According to r2SCAN, quasi-harmonic to first order, YCoB4 (Pbam) has a mean linear thermal expansion at 300 K by r2SCAN of 6.7 10⁻⁶/K, a mean linear thermal expansion from 300 to 1000 K by r2SCAN of 8.4 10⁻⁶/K, a mean Grüneisen parameter at 300 K by r2SCAN of 1.32 and a thermal pressure coefficient at 300 K by r2SCAN of 3.81 MPa/K.